## Ta2Zr2Ca3O12 (space group P-1)
r2SCAN, of the electrons alone, at long wavelengths results
birefringence: 0.055
refractive index: 2.112

## Zn2SrP2 (space group P-3m1), temperature: 300
Boltzmann equation in r2SCAN results
average lattice thermal conductivity at 300 K (r2SCAN): 8.2 W/m-K
smallest eigenvalue of the κL tensor at 300 K (r2SCAN-BTE): 6.01 W/m-K
ratio of largest to smallest principal lattice thermal conductivity at 300 K from the phonon Boltzmann equation at the r²SCAN level: 1.54
r2SCAN BTE mode-averaged phonon linewidth normalized by frequency at 300 K: 2.15 %
ratio of coherence conductivity κc to total lattice thermal conductivity κL at 300 K (BTE with the r2SCAN functional): 1.38 %

## InF3 (space group Pnma)
DFT-r2SCAN results
volumetric mass density: 6.24 g cm⁻³
cohesive energy of the solid: 4.04 eV atom⁻¹
experiment: InF3 (R-3c): cohesive energy = 4.31 eV per atom (heats of formation); InF3 (hexagonal, R-3c): density = 4.39 g/cm³ (298 K)

## GeB2Te (space group I-42d)
DFT-r2SCAN results
computed energy gap: 0.71 eV

## CoBO3 (space group Ama2), (101) face
DFT-r2SCAN results
remark: may be polar
γ_surf: 0.85 J/m^2

## Zr3SeS5 (space group P31m)
HSE06, on the structure from r2SCAN+rVV10 results
high-frequency dielectric constant (HSE06): 7.67

## Te2SeO7 (space group Pmn2_1)
DFT-r2SCAN results
formation energy from the elements: -0.89 eV atom⁻¹

## IrLa2Te (space group R-3m), (10-14) face
DFT-r2SCAN results
γ_surf: 0.56 J/m^2